InGaAs2, recoiling Ga atom, CuAu-ordered zinc blende structure, bonded to 4 As, 144-atom cell at 0 K, kicked along [-0.61 -1 0.69], 12° from pointing at a bonded neighbour, on a line that passes 0.5 Å from the As atom 2.4 Å ahead, one trajectory after a recoil of 15.7 eV by r2SCAN molecular dynamics => number of arsenic vacancies remaining 1, number of gallium vacancies remaining 0.00, number of indium vacancies remaining 0.00, residual misplaced atom count (interstitial, shifted or anti-site) 2, number of atoms relocated to another lattice site of their own species 0.00, distance between the initial and final positions of the primary knock-on atom (PKA) 0.5 angstrom